Computed values

Q: What does r²SCAN give for a (310) slab of VO2 [I4/m]?
A: The specific surface energy is 0.5 J m-2.

Task: estimate the r²SCAN result for a (0001) slab of K2YO2 [P-3m1].
Answer: specific surface energy 0.3 J m-2

Task: estimate the r²SCAN result for a (100) slab of PbBi4Ta2O11Te [P2/c].
Answer: specific surface energy 0.4 J m-2

Q: What does r²SCAN give for a (001) slab of Pd2P2O7 [C2/c]?
A: The specific surface energy is 0.7 J m-2.

Q: What does r²SCAN give for a (01-15) slab of Zr2CoNiGeSb [R3m] (spin-restricted) (remark: may be polar)?
A: The specific surface energy is 2.0 J m-2.

Q: What does r²SCAN+rVV10 give for a (110) slab of half-Heusler TiNiSb?
A: The specific surface energy is 1.4 J m-2.

Task: estimate the r²SCAN+rVV10 result for a (211) slab of Zr6PbTe [Pm-3].
Answer: specific surface energy 1.5 J m-2

Task: estimate the r²SCAN result for a (11-22) slab of YSb [P-6m2].
Answer: specific surface energy 0.8 J m-2

Task: estimate the r²SCAN result for the (111) surface of Li3AuCdAlAs3 [C2221].
Answer: specific surface energy 0.5 J m-2

Q: What does r²SCAN give for the (110) surface of Na4ScAs [I4/mmm]?
A: The specific surface energy is 0.3 J m-2.

Q: What does r²SCAN give for a (31-1) slab of Nb5TcNi2B6 [Cm] (spin-restricted)?
A: The specific surface energy is 3.1 J m-2.

Q: What does r²SCAN give for a (10-10) slab of Li8Sb [P-3m1]?
A: The specific surface energy is 0.6 J m-2.

Task: estimate the r²SCAN+U result for a (001) slab of RbKNi4Co2O12 [C2/m] (spin-restricted) (remark: may be polar).
Answer: specific surface energy 1.1 J m-2

Task: estimate the r²SCAN+rVV10 result for a (10-17) slab of Pb4AsP3 [R-3] (remark: may be polar).
Answer: specific surface energy 0.5 J m-2

Q: What does r²SCAN give for a (011) slab of Sn2SeS [Pmc21]?
A: The specific surface energy is 0.2 J m-2.

Q: What does r²SCAN+rVV10 give for the (100) surface of AgInSnSe4 [I-4]?
A: The specific surface energy is 0.5 J m-2.